Simulation summary

formula; space group; case; method; result
IrPdCuGa; F-43m, no. 216; -; r2SCAN; lattice constant a 5.995 Å
SrCu2O3; Cmmm, no. 65; F at the O position (3-fold site), x_F = 5.56%; r2SCAN; "lattice constant a 3.965 Å; lattice constant b 11.48 Å; lattice constant c 3.497 Å; mean distance from the doped site to its 3 nearest neighbours 2.089 Å; change in volume per atom 0.613 %"